Simulation summary

optB88-vdW//rev-vdW-DF2 predicts that acac(ads) + N₂H₄(ads) → Hacac(ads) + NH₂NH(ads) on Ru(10-15) (Hacac: acetylacetone (enol), acac: acetylacetonate) (remark: the same calculation in rev-vdW-DF2 missed its lab check) has a transition-state energy relative to the separately adsorbed reactants of 0.53 eV. B3LYP-D4/C-PCM with no outer waters predicts that Pt(C₆H₅N₃)(OH)(H₂O)₂⁺ (aq) (square planar, singlet, ligand bound by 1 ring N, protonated at ring N; ligand, in any protonation state: benzotriazole) has an oxygen–hydrogen bond length for the most positive hydrogen of 0.974 Å, a zero-point energy correction of 454.8 kJ mol⁻¹ and a Pt coordination number of 4. r2SCAN-D4//PBE0-D3(BJ) predicts that the gas-phase reaction Li(OMe) → Li + OMe (remark: not checked against measurements) has a BDE_298 of 347.2 kJ mol⁻¹. r2SCAN+rVV10 gives O₂ on amorphous SiO₂ (4.1 F per nm²) (not dissociated, surface concentration 0.69E14 cm-2) (remark: one small patch, and a learned potential made the glass; the surface is metastable, as it has a lower form) a shortest non-bonded adsorbate O to surface O distance of 2.93 Å and a largest Δr(O–O) upon adsorption of 0.001 Å. ωB97M-V//ωB97X-D3(BJ) gives the CoF + Cl channel of gas-phase CoFCl dissociation (remark: not checked against measurements; a ground state's spin is unsure; spin-contaminated) a BDE at 0 K of 4.25 eV. rev-vdW-DF2 gives the reaction CHCHCH* → C2H2* + CH* on Mo(110) (remark: not checked against measurements) a reaction energy E_rxn, non-interacting separate adsorbates of -1.16 eV. optB88-vdW//rev-vdW-DF2 gives the reaction Al(acac)(CH3)* → Al(CH3)* + acac* on Rh(211) (acac: acetylacetonate) (remark: the same calculation in rev-vdW-DF2 missed its lab check; DFT didn't follow the whole path) an intrinsic activation energy of the surface step, from the adsorbed reactant of 1.22 eV. PBE0-D3(BJ) gives the gas-phase reaction MnCp(CO)2(NMe3) → MnCp(CO)(NMe3) + CO (remark: this method missed its lab check; a ground state's spin is unsure) a BDE_298 of 153.4 kJ mol⁻¹ and an entropy change of the reaction at 298 K and 1 bar of 196 J/(mol K). r2SCAN ΔSCF on r2SCAN+rVV10 geometries predicts that a Si atom (in H7NSi3; bonded to 2 H and N, and to 2 W of the surface; Si-N 1.82 Å, Si-surface W 2.53 to 2.65 Å) of reacted trisilylamine (split into H8NSi3 (on W) and H (on W)) on pristine W(110) (surface coverage 0.88 nm⁻²) (remark: not checked against measurements; other products may be lower) has a Si 2p3/2 core-electron binding energy shift (ΔCEBE) relative to Si attached to 3 H and N in an isolated SiH₃(NSi₂H₆) molecule, once the adsorbate-free surface's work function is added of -1.65 eV, an initial-state part of the Si 2p3/2 shift (relative to Si bonded to 3 H and N in gaseous SiH3(NSi2H6), after adding the adsorbate-free surface's work function) of 1.39 eV and a final-state (screening) part of the Si 2p3/2 shift (relative to Si bonded to 3 H and N in gaseous SiH3(NSi2H6), after adding the adsorbate-free surface's work function) of -3.04 eV. DD-PBE0 gives amorphous InGaZnO₄ with one O atom replaced by F (O site with Ga–O = 1.89 Å, Zn–O = 2.07, 2.15 Å and In–O = 2.13 Å before defect formation) (remark: a learned potential made the glass; not checked against measurements; one site in one model; includes a lasting rearrangement of the glass) a (1−/1+) transition level below the conduction band of -0.20 eV. TASK on r2SCAN geometries predicts that 3C-SiC (F-43m) with P on 3.12% of the Si sites (1.5×10²¹ cm⁻³) (periodic array of neutral dopants, at the undoped r2SCAN lattice, no spin-orbit coupling) (remark: not checked against measurements) has a Fermi energy measured from the bottom of the conduction band for rigid filling of the undoped host bands with as many electrons of 0.688 eV and a g(E_F) of the undoped host in the rigid-band model at equal electron concentration of 3.7e+21 per eV per cm³. rev-vdW-DF2 predicts that a single-atom H adsorbate on free-standing penta-PdS₂ monolayer (remark: not checked against measurements) has a binding energy of the free neutral atom to the sheet (positive if bound) of 1.48 eV.